Simulation summary

Within r2SCAN+rVV10, P63/mmc MoS2(0001) on Cmcm InVO4(010) is found to have an interface separation energy of 0.264 J m-2, a shortest distance across the interface of 2.98 Å and a dipole-induced potential shift at the interface of -1.17 eV. Within r2SCAN+rVV10, the Te3SeO8(001)/KCuO2(010) interface is found to have an interface separation energy of 0.240 J m-2, a shortest distance across the interface of 2.57 Å and a dipole-induced potential shift at the interface of 0.732 eV. the RuO2(101)/monoclinic Al2O3(100) interface was studied in r2SCAN+rVV10 (remark: this method failed a lab check: work of separation), where its interface separation energy equals 1.11 J m-2. Within r2SCAN+rVV10, the HfSi(110)/InGaP2(001) [zincblende (100)] interface (remark: this method failed a lab check: work of separation) is found to have an interface separation energy of 1.78 J m-2.